First-principles data

compound	space group	theory	result	experiment
PbTe	Pm-3m	PBE	ρ<sub>calc</sub> 8.788 g/cm^3; mean NN distance 3.451 Å; lattice constant a 3.985 Å; shortest interatomic distance involving Pb 3.451 Å	PbTe (rock salt, Fm-3m): density 8.2 g/cm³ (300 K)
orthorhombic CoGe	No. 62	PBEsol	ρ<sub>calc</sub> 8.611 g/cm^3; mean NN distance 2.316 Å; lattice constant a 5.363 Å; lattice parameter b 3.134 Å; c 6.038 Å; average nearest-neighbor distance at the 10-coordinate Co site 2.551 Å	CoGe (Ni3Sn4 type, C2/m): density 8.24 g/cm³ (pycnometric)
Pb2SnTiO6	Amm2	PBEsol	ρ<sub>calc</sub> 8.585 g/cm^3; mean NN distance 2.041 Å; lattice constant a 3.990 Å; lattice parameter b 7.956 Å; c 8.250 Å; average nearest-neighbor distance at the 6-coordinate Sn site 2.058 Å	-
tetragonal Nb<sub>2</sub>CN	No. 123	r2SCAN	ρ<sub>calc</sub> 8.004 g/cm^3; mean NN distance 2.221 Å	-
orthorhombic CO<sub>2</sub>	No. 20	PBEsol	ρ<sub>calc</sub> 3.080 g/cm^3; mean NN distance 1.383 Å; lattice constant a 3.896 Å; lattice parameter b 7.165 Å; c 6.799 Å; average nearest-neighbor distance at the 4-coordinate C site 1.392 Å	CO2 (cubic, Pa-3): density 1.56 g/cm³ (194 K)
orthorhombic ZrTiS<sub>4</sub>	No. 59	PBE	ρ<sub>calc</sub> 2.861 g/cm^3; mean NN distance 2.423 Å; lattice constant a 3.569 Å; lattice parameter b 4.955 Å; average nearest-neighbor distance at the 2-coordinate S site 2.453 Å	-
monoclinic In<sub>2</sub>AsPO<sub>8</sub>	No. 5	PBE	ρ<sub>calc</sub> 4.349 g/cm^3; mean NN distance 1.716 Å; lattice constant a 8.390 Å; lattice parameter b 5.923 Å; c 7.169 Å; β (conventional cell) 96.43 degrees	-
AlGa2InSb4	Cm, No. 8	PBE	ρ<sub>calc</sub> 5.041 g/cm^3; mean NN distance 2.714 Å; lattice constant a 16.60 Å; lattice parameter b 4.457 Å; c 7.727 Å; β (conventional cell) 117.7 degrees	-
rhombohedral Al<sub>5</sub>P<sub>3</sub>N<sub>2</sub>	No. 160	PBE	ρ<sub>calc</sub> 2.581 g/cm^3; mean NN distance 2.114 Å; lattice constant a 3.579 Å; c 44.53 Å; average nearest-neighbor distance at the 4-coordinate N site 2.074 Å	-
bcc Si	No. 229	PBEsol	ρ<sub>calc</sub> 3.264 g/cm^3; mean NN distance 2.648 Å; lattice constant a 3.057 Å; shortest interatomic distance involving Si 2.648 Å	Si (phase not stated): density 2.33 g/cm³ (77 K)
hexagonal Hf<sub>3</sub>In<sub>2</sub>Ga<sub>3</sub>	No. 187	LDA	ρ<sub>calc</sub> 10.55 g/cm^3; mean NN distance 2.847 Å; lattice constant a 6.198 Å; c 4.611 Å; average nearest-neighbor distance at the 12-coordinate Hf site 2.990 Å	-
cubic Cu<sub>2</sub>AuSn	No. 225	r2SCAN	ρ<sub>calc</sub> 11.69 g/cm^3	-
hexagonal MoSSe	No. 186	PBE+D3(BJ)	ρ<sub>calc</sub> 6.228 g/cm^3; mean NN distance 2.444 Å; lattice constant a 3.211 Å; c 12.36 Å; average nearest-neighbor distance at the 6-coordinate Mo site 2.463 Å	-
trigonal LiGaO<sub>2</sub>	No. 156	PBE	ρ<sub>calc</sub> 4.020 g/cm^3; mean NN distance 1.857 Å; lattice constant a 3.159 Å; c 5.195 Å; average nearest-neighbor distance at the 4-coordinate Li site 1.962 Å	LiGaO2 (orthorhombic, class 2mm, Pna21): density 4.19 g/cm³
monoclinic MoNb<sub>7</sub>N<sub>8</sub>	No. 10	PBEsol	ρ<sub>calc</sub> 8.551 g/cm^3; mean NN distance 2.159 Å; lattice constant a 5.361 Å; lattice parameter b 3.071 Å; c 10.28 Å; β (conventional cell) 100.0 degrees	-
monoclinic MgTi<sub>2</sub>P<sub>2</sub>Cl<sub>2</sub>	No. 8	PBEsol	ρ<sub>calc</sub> 3.221 g/cm^3; mean NN distance 2.468 Å; lattice constant a 13.83 Å; lattice parameter b 3.435 Å; c 6.009 Å; β (conventional cell) 114.0 degrees	-